Calculated properties

crystal, system, functional, remark, result
bare monoclinic HfO2(001), "C atom (bonded to 3 H and Al, and to Hf of the surface) of intact adsorbed AlMe3, coverage 0.95 per nm²", r²SCAN+rVV10, "the surface is metastable, as it has a lower form; at best metastable, as a reacted form is lower", C-H bond length (min) 1.09 angstrom; maximum C–H bond length 1.10 angstrom; d_C-Al 2.14 angstrom; adsorbate–surface C–Hf bond length 2.43 angstrom; vertical position with respect to the top non-H surface atom prior to adsorption 1.4 angstrom
(110) surface of molybdenum with a 2×1 superstructure of oxygen in threefold hollows at half-monolayer coverage, "N atom (bonded to 2 C and Hf; one of 2 alike) of intact adsorbed Hf(NEtMe)4, θ = 0.55 nm⁻²", RPBE ΔSCF on r²SCAN+rVV10 geometries, "not checked against measurements; at best metastable, as a reacted form is lower", "core-level N 1s binding-energy shift (relative to N bonded to 2 C and Hf in gaseous Hf(NEtMe)4, after adding the adsorbate-free surface's work function) -0.44 eV"
adsorbate-free Co(0001) surface, "ordered monolayer of the carboxylic acid C8H8O2 (R-COOH → RCOO* + ½ H2, R = benzyl), coverage 4.76 molecules nm⁻², 2 per surface cell", optB88-vdW on rev-vdW-DF2 geometries, not checked against measurements; noisy by about 0.05 eV, bare-substrate work function 5.23 eV
clean (110) surface of GaAs, "F atom (in FN; bonded to N) of reacted NF3 (split into FN (on As and Ga) and 2 × F (on Ga)), θ = 0.74 nm⁻²", r²SCAN+rVV10, other products may be lower, d_F-N 1.41 angstrom; vertical position with respect to the top non-H surface atom prior to adsorption 1.8 angstrom